{"compound": "TiB2", "space_group": "P6/mmm", "system": "H migration by the interstitial mechanism, no tunneling, in the fastest direction, within the (001) plane, under 1 bar of H2, as if the solution stayed dilute and no compound formed", "method": "PBEsol + harmonic transition-state theory on rescaled r2SCAN geometries and vibrations", "remark": "not checked against measurements", "log₁₀[Φ/(atoms m⁻¹ s⁻¹)] at 100 °C": -6.4, "log₁₀[Φ/(atoms m⁻¹ s⁻¹)] at 400 °C": 4.8, "log₁₀[Φ/(atoms m⁻¹ s⁻¹)] at 800 °C": 9.9}
{"compound": "gaseous P(CF3)⁻", "system": "doublet, anion of: (trifluoromethyl)phosphorus", "method": "ωB97X-D3(BJ)", "Hirshfeld partial charge on phosphorus [e]": -0.58, "Hirshfeld charge on the CF₃ group [e]": -0.42, "net Hirshfeld spin population at the P site": 0.89, "spin population on CF₃ (Hirshfeld)": 0.11}
{"compound": "clean a-InGaZnO4 slab", "system": "F atom (in a molecule with no bond to the surface; bonded to C; one of 3 alike) of intact adsorbed CHF3, at a coverage of 0.86/nm²", "method": "r2SCAN on r2SCAN+rVV10 geometries", "remark": "one small patch, and a learned potential made the glass", "initial-state Bader charge of F (no core hole) [e]": -0.67, "final-state partial charge on F from Bader analysis, including the charge of the core hole [e]": 0.06, "ΔN_Bader of the adsorbate (core-hole state minus ground state, overestimates charge transfer)": 0.08, "max–min spread in initial-state F 1s chemical shifts among like atoms [eV]": 0.38}
{"compound": "gaseous P(CF3)2", "system": "name: bis(trifluoromethyl)phosphorus", "method": "ωB97X-D3(BJ)", "ZPVE [eV]": 0.798}
{"compound": "quartz (silica)", "space_group": "P3_221", "system": "interstitial Pd", "method": "r2SCAN with HSE06 band edges", "remark": "a lower state may be missing; less sure for a partly filled d or f shell; an unsure finite-size correction; the host's gap may be too narrow", "(+2/+1) thermodynamic transition level above the valence band edge [eV]": 1.24, "(+2/+1) thermodynamic transition level below the conduction band edge [eV]": 6.56}
{"compound": "saddle-point configuration for an inward N hop at the Mo(110) surface", "system": "N coverage 1.8 atoms/nm², between the most stable surface site and the most stable subsurface site up to 2.15 Å deep", "method": "rev-vdW-DF2", "maximum relaxation distance of any host atom [Å]": 0.52, "energy cost of distorting the host lattice [eV]": 1.24}
{"compound": "gas-phase dissociative ionization e⁻ + ZrMe(OMe) → Zr(OMe)⁺ + CH3 + 2 e⁻", "method": "B2GP-PLYP-D3(BJ)//ωB97X-D3(BJ)", "remark": "not checked against measurements; a ground state's spin is unsure", "thermodynamic energy threshold E_thr at 0 K [eV]": 8.66}
{"compound": "zinc-blende AlAs", "space_group": "F-43m", "system": "interstitial Cu", "method": "HSE06 + a hydrogenic model with r2SCAN's band mass", "remark": "a lower state may be missing; less sure for a partly filled d or f shell; this method missed its lab check", "(+1/0) thermodynamic transition level above the valence band edge [eV]": 2.05, "(+1/0) thermodynamic transition level below the conduction band edge [eV]": 0.04}
{"compound": "Cl substituting for one Si atom at a depth of 0.4 Å in Sc-terminated ScSi(010)", "system": "axes c < a < b, Cl relaxes off the site", "method": "RPBE on rescaled rev-vdW-DF2 geometries", "remark": "the same calculation in rev-vdW-DF2 missed its lab check on pure metals; reference state: run without spin, though it may be magnetic", "impurity segregation energy, E(this site) − E(same site type 5.4 Å deep) [eV]": -2.26}
{"compound": "gas-phase formation of SiClF3 and SiH2ClF from SiF4 and SiH2Cl2 via ligand exchange", "method": "PBE0-D3(BJ)//ωB97X-D3(BJ)", "remark": "not checked against measurements", "ΔH_r(T = 298 K) [kJ mol⁻¹]": 11.8}
{"compound": "Cu + Xe system (two neutral atoms in free space)", "system": "energies in the center-of-mass system, collision at zero impact parameter, lowest state found", "method": "scalar-relativistic r2SCAN", "remark": "not checked against measurements", "internuclear separation at closest approach for E = 1000 eV [Å]": 0.640, "internuclear separation at closest approach for E = 3000 eV [Å]": 0.458}
{"compound": "product complex of the gas-phase protolysis Rh(C2H4)2Cp + HI → Rh(C2H4)2I + CpH", "system": "2S+1 = 1", "method": "ωB97M-V//ωB97X-D3(BJ)", "remark": "not checked against measurements", "ΔH(298 K) relative to separated reactants [kJ mol⁻¹]": -30.0}
{"compound": "a-Ta2O5 with a surface OH coverage of 4.7 per nm²", "system": "reaction O-H* + HfCl4 → O-HfCl3* + HCl at a full inhibitor layer of butanethiol (bound by BuSH + OH* → C4H9S* + H2O; 3.1 per nm²), less one molecule per cell,, at a gas pressure of 10 Pa, in a 1.27 nm² simulation cell", "method": "transition-state theory on rev-vdW-DF2//r2SCAN+rVV10", "remark": "not checked against measurements; an unconfirmed saddle; one patch of a glass that a learned potential made; the slab has a lower form; with estimated vibrations", "Arrhenius activation energy E_a with the adsorbed state as initial state, T = 250 °C [eV]": 0.71, "log10 of the forward rate constant from the adsorbed state (s⁻¹) at 250 °C": 6.3, "decadic logarithm of the reverse reaction rate constant, k in s⁻¹, at 250 °C": 12.3, "log10 of the fraction of impinging molecules that react at 250 °C": 0.0}
{"compound": "amorphous In-Ga-Zn oxide (In:Ga:Zn = 5:1:6)", "system": "H atom (neighbours Ga at 1.58 Å (which has 3 O); nearest O at 2.71 and 2.82 Å) at an O vacancy holding two H (charge +1; as one H on metal and a hydroxyl; the missing O was bonded to 2 In and 1 Ga; nearest metals Ga at 1.9 Å, In at 2.4 Å, In at 2.5 Å, Zn at 3.2 Å and Zn at 3.7 Å)", "method": "LAK on r2SCAN geometries", "remark": "a learned potential made the glass; this form is never the stable one in HSE06", "spin-up minus spin-down s-electron count in the atomic PAW sphere [electrons]": 0.009}
{"compound": "clean tungsten (110) surface", "system": "reaction MoO2(acac)2 → C10H13MoO6* + H* (by C-H scission; MoO2(acac)2 = bis(acetylacetonato)dioxomolybdenum), at a gas pressure of 10 Pa, in a 1.48 nm² simulation cell", "method": "transition-state theory on rev-vdW-DF2//r2SCAN+rVV10", "remark": "this method missed its lab check on sticking probabilities; other bonds change too; the adsorbed molecule has a nearly broken bond", "log10 of the net rate per site in s⁻¹ at 150 °C, for this reaction in the absence of competing ones": 4.2, "log10 of the net rate per site in s⁻¹ at 250 °C, for this reaction in the absence of competing ones": 4.1, "log10 of the net rate per site in s⁻¹ at 350 °C, for this reaction in the absence of competing ones": 4.1, "log10 of the net rate per site in s⁻¹ at 450 °C, for this reaction in the absence of competing ones": 4.0}
{"compound": "Mg + Ca system (two neutral atoms in free space)", "system": "lowest electronic state found, relative to the separated-atom limit", "method": "scalar-relativistic PBE0", "remark": "not checked against measurements", "interaction energy at a separation of 0.125 Å [eV]": 11912.9, "interaction energy at a separation of 0.15 Å [eV]": 8687.5, "interaction energy at a separation of 0.2 Å [eV]": 5008.8, "interaction energy at a separation of 0.25 Å [eV]": 3140.9, "interaction energy at a separation of 0.3 Å [eV]": 2121.2, "interaction energy at a separation of 0.35 Å [eV]": 1524.4}
{"compound": "hydroxylated monoclinic ZrO2(-111) facet bearing 4.5 bridging OH groups per square nanometer", "system": "reaction O-H* + Hf(NO3)4 → O-Hf(NO3)3* + HNO3, 1.33 nm² of surface per supercell", "method": "ωB97M-V//r2SCAN+rVV10", "remark": "not checked against measurements", "adsorbed-product state energy with respect to the isolated reactants [eV]": -2.19, "reaction energy between isolated reactants and isolated products [eV]": -1.10, "reaction energy between isolated reactants and isolated products, surface annealed [eV]": -1.63, "energy of desorption of the volatile product [eV]": 1.08}
{"compound": "a free-standing (101) film of 12 cation layers cut from monoclinic (P21/c) HfO2", "system": "bare", "method": "r2SCAN+rVV10", "remark": "not checked against measurements", "mean cation q_Bader (cation layer 1 from the surface, two-face average) [e]": 2.55, "mean cation q_Bader (cation layer 2 from the surface, two-face average) [e]": 2.64, "mean cation q_Bader (cation layer 3 from the surface, two-face average) [e]": 2.65, "mean cation q_Bader (cation layer 4 from the surface, two-face average) [e]": 2.65, "mean cation q_Bader (cation layer 5 from the surface, two-face average) [e]": 2.65, "mean cation q_Bader (cation layer 6 from the surface, two-face average) [e]": 2.65}
{"compound": "gas-phase formation of GaH(CH3)2 and Si(CH3)4 from Ga(CH3)3 and SiH(CH3)3 via ligand exchange", "method": "PBE0-D3(BJ)//ωB97X-D3(BJ)", "remark": "not checked against measurements", "activation enthalpy at 298 K relative to the separated reactants on the singlet surface [kJ mol⁻¹]": 104.7}
{"compound": "sinoite (disilicon dinitride oxide)", "system": "O on the N site neighboring a N vacancy, charge +1, spin 1/2, about C1 symmetry, nucleus: Si with 1 O at 1.62 Å and 2 N at 1.71 to 1.73 Å, 3.31 Å from the atom with the most spin", "method": "DFT-HSE06", "remark": "this charge is never the stable one; the isotropic part lacks core polarization", "²⁹Si principal hyperfine coupling constant (smallest in magnitude) [MHz]": -220, "median-magnitude eigenvalue of A(²⁹Si) [MHz]": -222, "²⁹Si HF tensor principal value A_ii (largest in magnitude) [MHz]": -277}
{"compound": "an isolated pair of neutral Li and Mo atoms", "system": "lowest electronic state found, relative to the separate atoms", "method": "scalar-relativistic r2SCAN", "remark": "not checked against measurements", "interaction energy at a separation of 0.1 Å [eV]": 8639.1, "interaction energy at a separation of 0.125 Å [eV]": 5964.3, "interaction energy at a separation of 0.15 Å [eV]": 4314.7, "interaction energy at a separation of 0.2 Å [eV]": 2515.8, "interaction energy at a separation of 0.25 Å [eV]": 1633.1, "interaction energy at a separation of 0.3 Å [eV]": 1124.8}
{"compound": "reaction star-C4* → CCC* + C* on Al-terminated θ-CuAl2(001)", "system": "star-C4: three bare carbon atoms around a fourth", "method": "rev-vdW-DF2", "remark": "this method missed its lab check; the surface itself rearranges", "activation energy (E_a) relative to the adsorbed reactant state [eV]": 0.63}
{"compound": "polar orthorhombic (Pca21) Hf0.5Zr0.5O2 with Ce on 9.38% of the cation sites", "system": "stress-free, one quasi-random Zr15Hf14Ce3O64 cell, uniform polarization reversal through the tetragonal structure", "method": "DFT-PBEsol", "remark": "the same calculation in r2SCAN+rVV10 missed its lab check; real films switch at far lower fields", "ideal coercive field from the steepest point of the switching energy profile, forward [MV/cm]": 10.4, "homogeneous-switching coercive field from the path's steepest slope, backward [MV/cm]": 9.9}
{"compound": "Si28B24N54C8H10 model of amorphous SiBCN with 8 at.% hydrogen", "system": "reaction B-N + H2 → B-H + H-N of one molecule with one B-N bond, reaction at one typical bond 1.49 Å long, with 2 N and 1 C around the attacked boron and 1 B and 2 Si around the outgoing nitrogen, whose remaining bonds lie 104° and 129° from the reacting bond", "method": "r2SCAN+rVV10", "remark": "this method missed its lab check on reaction energies; the glass is a bond-switching model; this glass's gap and easiest reactions may be those of defects", "energy of the product minus that of the free molecule plus the empty glass [eV]": 0.28}